We ran r2SCAN+rVV10 on YGe(010) [Cmcm] deposited on Xe(110) [Fm3̄m] and found that its minimum distance across the interface d_min is 3.41 Å and its potential step due to the interface dipole is 0.83 eV.
We ran r2SCAN on the Nb₃Ga–6H-SiC(0001) interface and found that its specific interfacial energy is 1.50 J/m².
When TiSi(111)/Si(001) interface with In substituted for Si (0.56×10¹⁴ cm⁻²) is calculated with r2SCAN (remark: a nearly equal site gives another shift; the reference site may not be converged; an idealized interface; this method failed its lab check), the solute segregation energy ΔE_seg referenced to a bulk-like site in Si is -1.28 eV and the energy to transfer the dopant from the TiSi interior to the interface is -1.95 eV.
When ScAl3 on O-terminated diamond(111) is calculated with r2SCAN, the specific interfacial energy is -6.75 J/m².
We ran r2SCAN+rVV10 with HSE06 band edges on the InTaO₄(110) [P2/c]/MgTe₂O₅(001) [Pbcn] heterointerface and found that its valence band offset of InTaO₄ with respect to MgTe₂O₅ is -2.31 eV and its conduction band offset of InTaO₄ with respect to MgTe₂O₅ is -0.22 eV.
When HfZrO₄(001) [P1̄] deposited on Mo(100) [Im3̄m] is calculated with r2SCAN+rVV10 (remark: an idealized interface; this method failed its lab check), the clamped-ion inverse interface capacitance is -1.8 m²/F and the interface contribution to EOT (frozen ions) is -0.6 Å.
When CdAs₂(100) [I4₁22] deposited on AgLaOS(001) [P4/nmm] is calculated with r2SCAN+rVV10, the work of separation (WoS) is 0.96 J/m², the minimum distance across the interface d_min is 2.45 Å and the potential step due to the interface dipole is -0.97 eV.
When GaSe/TeO₂ bilayer is calculated with HSE06 with r2SCAN's spin-orbit shift, the theoretical Eg(TeO₂) is 3.665 eV and the theoretical Eg(GaSe) is 2.983 eV.
We ran r2SCAN+rVV10 with HSE06 band edges on P63/mmc Ti2AlC(0001) on C2/c YNbO4(010) (remark: this method failed a lab check: a barrier's change between two metals on one substrate) and found that its n-type barrier height is 0.86 eV and its p-type barrier height is 4.33 eV.
We ran r2SCAN+rVV10 on I4/mmm WSi2(001) on Pm-3m YPd3(100) and found that its work of separation (WoS) is 4.27 J/m², its minimum distance across the interface d_min is 2.24 Å and its work function of WSi₂ minus that of YPd₃ is -0.15 eV.
When Pm-3m CoAl(100) on Fm-3m TiN(100) is calculated with r2SCAN+rVV10, the work of separation (WoS) is 3.42 J/m², the minimum distance across the interface d_min is 1.91 Å and the work function of CoAl minus that of TiN is 1.49 eV.
When the LaPd₅–diamond(111) interface is calculated with r2SCAN with HSE06 band edges (remark: this method failed its lab check), the n-type barrier height is 3.86 eV and the p-type barrier height is 1.43 eV.
When Mo(110) [Im3̄m] deposited on CaSb₂O₆(112̄0) [P3̄1m] is calculated with r2SCAN+rVV10 (remark: this method failed a lab check: work of separation), the work of separation (WoS) is 3.86 J/m².
When Hf₀.₈Pr₀.₂O₁.₆₃N₀.₁₈ in contact with AlGaAs₂ is calculated with r2SCAN (remark: a learned potential made the glass; this method failed its lab check), the gate dielectric density is 8.453 g/cc and the optical permittivity of the dielectric is 4.344.
We ran r2SCAN+rVV10 on P63/mmc Zn(0001) on Pnma YF3(010) (remark: this method failed a lab check: work of separation) and found that its work of separation (WoS) is 0.31 J/m².
We ran r2SCAN with HSE06 band edges on the LaGe–SiGe(110) interface and found that its n-type barrier height is 0.70 eV and its p-type barrier height is 0.33 eV.
We ran r2SCAN+rVV10 on TaAs(001) [I4₁md] deposited on GeO₂(101̄1) [P3₁21] and found that its minimum distance across the interface d_min is 2.13 Å.
When Sr₄As₂O(001) [I4/mmm] deposited on Pb₃O₄(100) [Pbam] is calculated with r2SCAN+rVV10, the work of separation (WoS) is 0.90 J/m², the minimum distance across the interface d_min is 2.45 Å and the potential step due to the interface dipole is -0.96 eV.
When MoSeS/ZrSeS bilayer is calculated with r2SCAN+rVV10 with HSE06 band edges, the conduction band offset of MoSeS with respect to ZrSeS is 0.501 eV.
We ran r2SCAN+rVV10 on CdSiAs₂(101) [I4̄2d] deposited on Rh₂S₃(100) [Pbcn] and found that its work of separation (WoS) is 0.68 J/m², its minimum distance across the interface d_min is 2.44 Å and its potential step due to the interface dipole is -0.31 eV.
We ran r2SCAN+rVV10 on Au(111) [Fm3̄m] deposited on MgF₂(100) [P4₂/mnm] and found that its minimum distance across the interface d_min is 2.85 Å and its potential step due to the interface dipole is -0.03 eV.
When HfO₂ with a largely disordered CdTl metal gate, with 7 O/nm² at the interface is calculated with r2SCAN (remark: a learned potential made the glass; this method failed its lab check), the effective work function is 5.050 eV.
When HfSiO₄ with a crystalline NbZrN₂ metal gate, with 4.5 O/nm² at the interface is calculated with r2SCAN with HSE06 band edges (remark: a learned potential made the glass; doubtful), the p-type barrier height is 3.883 eV.
We ran r2SCAN+rVV10 with HSE06 band edges on the CdSnP₂(101) [I4̄2d]/CuInSe₂(101) [I4̄2d] heterointerface, lattice match 2 (remark: this method missed its lab check) and found that its valence band offset of CdSnP₂ with respect to CuInSe₂ is 0.30 eV and its conduction band offset of CdSnP₂ with respect to CuInSe₂ is 0.76 eV.